We ran PBE on monoclinic Pd2PtHfGe2 (P2/m) and found that its average Hf-site bond length (11 nearest neighbors) is 2.899 Å.